1. Nb3Ta3CN2 in P3m1: HSE06 electronic DOS in a window of about ±0.2 eV centered on the Fermi energy 0.329 states/eV per atom
2. Ag3Sr2 in Immm, on the lattice of Sr2Pd3: PBEsol electronic DOS in a window of about ±0.2 eV centered on the Fermi energy 0.525 states/eV per atom, isotropically averaged Drude plasma energy 3.902 eV, product of resistivity and electron mean free path, averaged over directions 17.91 10⁻¹⁶ Ω m²
3. Ta2SrBaN2O4 in I4mm: SevenNet-0 (machine-learned potential) Γ-point frequency of the computational cell's topmost phonon branch 901.1 cm^-1
4. Cu2Ag3Zr3 in P-62m: PET-OMAD-S (machine-learned potential) elastic modulus C44 60.40 GPa, ν_VRH 0.376, longitudinal wave velocity of the polycrystalline aggregate 4.196 km/s, v_t (polycrystal) 1.870 km/s, Debye characteristic temperature from elastic data 241.6 K
5. CuRuW2 in Cmmm: PET-OMAD-S (machine-learned potential) lowest Γ-point phonon frequency excluding acoustic modes (imaginary reported as negative) 40.77 cm^-1
6. BaB2SiS6 in P1: PBEsol (remark: without LO-TO splitting) highest phonon wavenumber at q = 0 (without LO–TO splitting) 704 cm^-1
7. La4S2TeSeH4 in C2/m, +1.6% biaxial strain in the (001) plane: r2SCAN cell length a 17.89 Å, lattice constant b 4.187 Å, c 7.118 Å, crystal density 5.677 g/cc, average nearest-neighbor distance 2.618 Å, minimum first-shell coordination distance d_min of La 2.349 Å
8. CaYAgTe3 in Cmcm: LDA effective mass of electrons 0.67 m_0
9. In5P2As2Sb in Cm, +1.6% uniaxial strain along [100]: HISS+SOC volume per atom 28.1 Å³ per atom
10. Sr4GeSeI2 in P2/m, on the lattice of Sr4GeTeI2: PBE0 theoretical E_g 1.38 eV
11. SnIr in Cmcm: r2SCAN electronic DOS in a window of about ±0.4 eV centered on the Fermi energy 0.401 states/eV per atom, Γ-point frequency of the computational cell's topmost phonon branch 202.8 cm^-1
12. ScCsSTe in R3m: RPA@r2SCAN formation energy -1.71 eV per atom
13. V2TaC in P6_3/mmc: r2SCAN volume per atom 12.7 Å³ per atom
14. N2S3O2 in C2/c, at 6 GPa: HSE06+D3(BJ) theoretical E_g^dir 1.917 eV
15. PbMg2S3 in P-3m1, +2% biaxial strain in the (0001) plane: PBEsol energy relative to the unstrained structure 5.776 meV per atom, average in-plane stress (tensile positive) 2.303 GPa
16. Al5As4Sb in I-4m2: PBEsol (remark: doubtful) reciprocal of the direction-averaged inverse hole effective mass 0.235 m_0